Calculations on the reaction Ge2H6(g) → GeH3* + GeH3* (dissociative adsorption) at the two atoms of one dimer (bare Si and bare Si) on otherwise bromine-terminated Si(001) 2x1 surface (2.36 nm² cell) with r2SCAN+rVV10 (remark: not checked against measurements) yield an adsorption energy of the reactant before it reacts (negative values mean binding) of -0.74 eV and an overall reaction energy, from the separated reactants to the product of -2.51 eV. Calculations on the reaction SiH2(g) + H* → SiH3* (insertion in a surface bond) at a surface Si atom on H-covered 4H-SiC(11-20) (1.07 nm² cell) with ωB97M-V//r2SCAN+rVV10 with a CCSD(T) cluster correction (remark: not checked against measurements; a structure isn't fully relaxed) yield an adsorption energy of the reactant before it reacts (negative values mean binding) of -0.80 eV and an overall reaction energy, from the separated reactants to the product of -2.41 eV. With rev-vdW-DF2//r2SCAN+rVV10, we obtain for the etch step O2(g) → O (on 1 Ir) + O (on 3 Ir) (O2 breaking its O-O bond) on clean Ir(111) surface (1.02 nm² cell) (remark: not checked against measurements) a ΔE_ads before reaction (negative if bound) of -1.43 eV. With rev-vdW-DF2//r2SCAN+rVV10, we obtain for the etch step *HfF3 + HF(g) → *HfF3-F + H (on 1 O) (HF splitting its H-F bond; once the site has reacted with 3 HF) on clean surface of amorphous HfO2 (1.19 nm² cell) (remark: not checked against measurements; one patch of a glass that a learned potential made) a ΔE_ads before reaction (negative if bound) of -1.05 eV. With RPBE//r2SCAN+rVV10, we obtain for the reaction RuCp2 → Ru(C5H5)* + C5H5* (dissociative adsorption) on Pt(111), with a quarter layer of O in fcc hollows (2×2) (1.07 nm² cell) (remark: not checked against measurements; its electronic state is in doubt) an adsorption energy of the reactant before it reacts (negative values mean binding) of 0.29 eV, an overall reaction energy, from the separated reactants to the product of 1.54 eV and a ΔE_rxn from the separated reactants to the product, at the most favourable site found of 0.67 eV. With HSE06-D3(BJ)//r2SCAN+rVV10, we obtain for the etch step (*O)3SiF + HCOOH(g) → (*O)2SiF(OCHO) + *OH (HCOOH breaking the Si-O back bond) on single-silanol-terminated (101) surface of α-cristobalite SiO2 with a hydroxyl density of 4.9 nm⁻² (1.63 nm² cell) (remark: not checked against measurements) a ΔE_ads prior to reaction (< 0 when bound) of -0.69 eV, an energy of the product state with respect to the non-interacting reactants of 0.68 eV and a reaction energy ΔE at the best site identified (product minus isolated reactants) of -0.02 eV. Calculations on the reaction Si3H8(g) → Si2H5* + SiH3* (dissociative adsorption; Si2H5 goes to the Si atom and SiH3 to the Ge atom) at neighbouring atoms of two dimers in one row (bare Si and bare Ge) on otherwise H-covered Si(001)-2×1 (2.36 nm² cell) with HSE06-D3(BJ)//r2SCAN+rVV10 (remark: not checked against measurements) yield an adsorption energy of the reactant before it reacts (negative values mean binding) of -0.89 eV and an overall reaction energy, from the separated reactants to the product of -2.83 eV. Calculations on the reaction AsH3(g) + H* → AsH2* + H2(g) (exchange with a surface group; the molecule's H atom bonds to the surface group's H atom, and the rest of the molecule stays on the surface) at a surface P atom on H-covered In0.5Ga0.5P(001)-2×2 (one H on each dimer, 1.28 nm² cell) with HSE06-D3(BJ)//r2SCAN+rVV10 (remark: not checked against measurements; one random arrangement of the alloy) yield an adsorption energy of the reactant before it reacts (negative values mean binding) of -0.47 eV, a reaction energy after desorption of the gaseous product, relative to the separated reactants of 0.34 eV, a reaction energy from separated reactants to adsorbed products, before desorption of 0.27 eV and an energy needed to release the adsorbed product into the gas phase of 0.07 eV. Calculations on the etch step Br2(g) → Br (on 1 O) + Br (on 1 Ti) (Br2 breaking its Br-Br bond) on bare rutile TiO2(110) (1.15 nm² cell) with ωB97M-V//r2SCAN+rVV10 (remark: not checked against measurements; sensitive to the slab's thickness) yield a ΔE_ads before reaction (negative if bound) of -0.71 eV and a reaction energy ΔEr from the isolated reactants to the product of -0.39 eV. With HSE06-D3(BJ)//r2SCAN+rVV10 with a ωB97M-V cluster correction, we obtain for the etch step (*N)2(*NH)GeF + HF(g) → (*N)2GeF2···*NH2 (HF adding across the Ge-N back bond (to *NH); Ge in place of the reacting Si atom) on β-Si3N4(0001) with a mixed termination of 6.0 NH2 nm⁻² and 6.0 NH nm⁻² (1.50 nm² cell) (remark: not checked against measurements) a ΔE_ads prior to reaction (< 0 when bound) of -0.72 eV and an energy of the product state with respect to the non-interacting reactants of -0.03 eV. With RPBE//r2SCAN+rVV10, we obtain for the reaction Ge2H6(g) → GeH3* + GeH3* (dissociative adsorption) at two bonded surface atoms (bare Ge and bare Ge) on otherwise H-covered Ge(110) (1.36 nm² cell) (remark: not checked against measurements) an adsorption energy of the reactant before it reacts (negative values mean binding) of 0.22 eV and a ΔE_rxn from the separated reactants to the product, at the most favourable site found of -0.79 eV. With RPBE//r2SCAN+rVV10, we obtain for the ligand transfer F* + BBr3 → Br* + BFBr2, which hands Br to a top Hf atom (originally bonded to 6 F) on (100) surface of HfF4 (1.52 nm² cell) (remark: not checked against measurements) a ΔE_ads before reaction (negative if bound) of 0.81 eV, a ΔEr from isolated reactants to desorbed products of -0.21 eV, a reaction energy from the separated reactants to the adsorbed products, before desorption of 0.68 eV and an energy of the desorbed gaseous product relative to its adsorbed state of -0.89 eV. Calculations on the reaction Al(CH3)3(g) + NH2* → NH(Al(CH3)2)* + CH4(g) (exchange with a surface group; the two bonds swap partners) at a surface Ga atom on otherwise uncovered (10-10) surface of GaN (a neighbouring N bears H, 1.32 nm² cell) with ωB97M-V//r2SCAN+rVV10 (remark: not checked against measurements) yield an adsorption energy of the reactant before it reacts (negative values mean binding) of -2.30 eV, a reaction energy after desorption of the gaseous product, relative to the separated reactants of -1.89 eV, a reaction energy from separated reactants to adsorbed products, before desorption of -1.99 eV and an energy needed to release the adsorbed product into the gas phase of 0.10 eV. With r2SCAN+rVV10, we obtain for the reaction SiH2Cl2(g) → SiHCl2* + H* (dissociative adsorption; SiHCl2 goes to the P atom and H to the Ge atom) at the two atoms of one dimer (bare Ge and bare P) on 2×1-reconstructed clean Ge(001) (2.56 nm² cell) (remark: not checked against measurements) an adsorption energy of the reactant before it reacts (negative values mean binding) of -0.50 eV and an overall reaction energy, from the separated reactants to the product of -1.52 eV. With r2SCAN+rVV10, we obtain for the reaction SiH2Cl2(g) → SiH2Cl* + Cl* (dissociative adsorption; SiH2Cl goes to the Si atom and Cl to the Ga atom) at the two atoms of one dimer (bare Si and bare Ga) on otherwise hydrogen-terminated Si(001) 2x1 surface (2.36 nm² cell) (remark: not checked against measurements) an adsorption energy of the reactant before it reacts (negative values mean binding) of -0.46 eV and an overall reaction energy, from the separated reactants to the product of -1.08 eV. Calculations on the etch step *AlF + HCl(g) → *AlF-Cl + H (on 1 O) (HCl splitting its H-Cl bond) on amorphous Al2O3 slab carrying 7.2 F atoms per nm² of surface (at a site with one Al that starts bonded to F at 1.78, O at 1.80, O at 1.88, O at 1.88 and O at 1.88 Å, 1.11 nm² cell) with RPBE//r2SCAN+rVV10 (remark: not checked against measurements; one patch of a glass that a learned potential made; one site of one small amorphous model; the surface is metastable, as it has a lower form) yield a ΔE_ads prior to reaction (< 0 when bound) of -0.28 eV. With r2SCAN+rVV10, we obtain for the reaction EtSH → SEt* + H* (dissociative adsorption) on bare Co(0001) (0.84 nm² cell) (remark: not checked against measurements) an adsorption energy of the reactant before it reacts (negative values mean binding) of -1.44 eV, an overall reaction energy, from the separated reactants to the product of -2.41 eV and a ΔE_rxn from the separated reactants to the product, at the most favourable site found of -2.49 eV. Calculations on the etch step HBr(g) → Br (on 1 Zn) + H (on 1 S) (HBr splitting its H-Br bond, starting over Zn and S) on bare zinc-blende ZnS(110) (1.22 nm² cell) with RPBE//r2SCAN+rVV10 (remark: not checked against measurements) yield a ΔE_ads before reaction (negative if bound) of 0.05 eV and a reaction energy ΔEr from the isolated reactants to the product of -0.12 eV. With RPBE//r2SCAN+rVV10, we obtain for the reaction O-H* + GaEt3 → O-GaEt2* + C2H6 (first ligand exchange) on hydroxylated β-Ga2O3(010), with 5.8 terminal OH and 5.8 bridging OH per nm² (1.37 nm² cell) (remark: not checked against measurements) an adsorption energy of the reactant before it reacts (negative values mean binding) of 0.51 eV, a reaction energy after desorption of the gaseous product, relative to the separated reactants of -0.72 eV, a reaction energy for the lowest-energy site found, between separated reactants and separated products of -0.78 eV, a reaction energy from separated reactants to adsorbed products, before desorption of -0.42 eV and an energy needed to release the adsorbed product into the gas phase of -0.31 eV. Calculations on the etch step CHF3(g) → CHF2 (on 1 Au) + F (on 2 Au) (CHF3 breaking its C-F bond) on clean Au(111) surface (1.16 nm² cell) with rev-vdW-DF2//r2SCAN+rVV10 (remark: not checked against measurements) yield a ΔE_ads before reaction (negative if bound) of -0.14 eV and a reaction energy ΔEr from the isolated reactants to the product of 1.45 eV. Calculations on the reaction O-H* + InMe3 → O-InMe2* + CH4 (first ligand exchange) on hydroxylated bixbyite In2O3(111), with 3.4 bridging OH per nm² (1.78 nm² cell) with ωB97M-V//r2SCAN+rVV10 (remark: not checked against measurements) yield an adsorption energy of the reactant before it reacts (negative values mean binding) of -1.56 eV, a reaction energy after desorption of the gaseous product, relative to the separated reactants of -1.19 eV, a reaction energy for the lowest-energy site found, between separated reactants and separated products of -2.01 eV, a reaction energy from separated reactants to adsorbed products, before desorption of -1.48 eV and an energy needed to release the adsorbed product into the gas phase of 0.30 eV.